Simulation summary

Task: estimate the HSE06 hybrid DFT result for a neutral Cu-on-Ga antisite in CuGaSnSe4 (space group I-4) (35-atom cell, from the pure elements) (remark: doubtful: it includes the strain energy of another functional's geometry).
Answer: defect formation enthalpy ΔHf 2.73 eV

Q: What does GGA-PBEsol give for a substitutional In impurity at the Si site (In_{Si}) (site 1 of 10) in GeSi13C2 (space group Cm) (1 in 26)?
A: The average DOS within approximately ±0.4 eV of the Fermi level is 0.168 states/eV per atom.

Q: What does HISS give for a neutral Ti-on-Zr antisite (Ti_{Zr}) (site 3 of 4) in Zr5Ti3N4 (space group Pmm2) (36-atom cell)?
A: The average DOS within approximately ±0.4 eV of the Fermi level is 0.381 states/eV per atom.

Task: estimate the r²SCAN+SOC result for the (001) surface of Pb5Se4Te (space group I4/mmm) (15.4 Å film) (remark: doubtful: it includes the strain energy of another functional's geometry).
Answer: surface energy per unit area 0.21 J m⁻²

Q: What does r²SCAN+SOC give for MgHf2C (space group R3m)?
A: The average DOS within approximately ±0.4 eV of the Fermi level is 0.568 states/eV per atom.

Q: What does PET-OMAD-S (machine-learned potential) give for Ag2SnSTe2 (space group Cmc21)?
A: The incompressibility is 45 GPa.

Task: estimate the HISS result for the (010) surface of Hf2N2O (space group P21/m) (6.8 Å film).
Answer: E_vac − E_CBM 1.74 eV

Q: What does r2SCAN meta-GGA give for the (110) surface of RuCo4Ni (space group Amm2) (5.3 Å film)?
A: The total magnetic moment per atom is 1.71 Bohr magnetons per atom.